Calculated properties

Task: estimate the TM result for a neutral native Ag interstitial in tetragonal Ag5Cu2 (No. 139) (35-site supercell).
Answer: density of states within about 0.4 eV of the Fermi energy 0.278 states/eV per atom

Q: What does WC give for the (100) surface of Y2Ni2Sn (P4/mbm) (10.9 Å film)?
A: The density of states within about 0.2 eV of the Fermi energy is 0.561 states/eV per atom.